Simulation summary

crystal; functional; remark; result
gas-phase ion-pair formation e⁻ + W(OMe)2 → W(OMe)⁺ + OCH3⁻ + e⁻; B2GP-PLYP-D3(BJ)//ωB97X-D3(BJ); "not checked against measurements; a ground state's spin is unsure"; thermochemical threshold Eth(0 K) 10.87 eV
reaction cyclo[CCHCHCHCH]* → cyclo[CCCHCHCH]* + H* on Mo/Si-terminated tetragonal MoSi2(110); optB88-vdW//rev-vdW-DF2; the same calculation in rev-vdW-DF2 missed its lab check; activation energy from the adsorbed reactant 0.55 eV